First-principles data

cubic trinickel aluminide (Ni₃Al) (space group Pm3̄m), helium in an interstitial position, under 1 bar of He, if no compound forms / RPBE on rescaled r2SCAN geometries (remark: not checked against measurements; run without spin, though r2SCAN would give the crystal moments) / log10 of the helium solubility (atoms per host atom) at 100 °C -64.8 / log10 of the helium solubility (atoms per host atom) at 400 °C -38.5 / log10 of the helium solubility (atoms per host atom) at 800 °C -26.4